## monoclinic HfO2 (P21/c, no. 14), Hf-site Lu (Lu_{Hf}), total magnetic moment 1 μB for q = 0 and 0 μB for q = -1
HISS + one-dimensional multiphonon theory with HSE06 coupling results
remark: the same atoms are lower as another defect; the host also self-traps holes; from an extrapolated curve; near or past the s-wave limit, so it only shows fast capture; such values missed their lab check badly, and real capture can be far faster
direct multiphonon capture cross-section at 300 K (hole capture at charge -1): 1.4e-12 cm²

## beta-Si3N4, vacancy–Ge complex (V_{N}–Ge_{Si}), N site with 3 Si ligands, mean bond length 1.73 Å, net spin moment 1 μB when the charge is 0 and 0 μB when it is -1, metastable geometry at charge -1
HISS + one-dimensional multiphonon theory with HSE06 coupling results
remark: depends on where the coupling is taken; such values missed their lab check badly, and real capture can be far faster
direct multiphonon capture cross-section at 300 K (electron capture at charge 0): 5.9e-22 cm²

## 4H-SiC (P63mc), Mo on Si's site, on the quasi-cubic site of Si, net spin 1 μB at charge +1 and 2 μB at charge 0
r2SCAN + one-dimensional multiphonon theory with HSE06 coupling results
remark: other routes probably dominate; such values missed their lab check badly, and real capture can be far faster
direct multiphonon capture cross-section at 300 K (electron capture at charge +1): 4.2e-22 cm²

## monoclinic InGaZnO4 (P2/m, no. 10), Ga-site Ag (Ag_{Ga}), ordered-cation model, N↑ − N↓ equivalent to 0 μB at q = 0 and 1 μB at q = -1
HISS + one-dimensional multiphonon theory with HSE06 coupling results
remark: such values missed their lab check badly, and real capture can be far faster
direct multiphonon capture cross-section at 300 K (electron capture at charge 0): 4.7e-18 cm²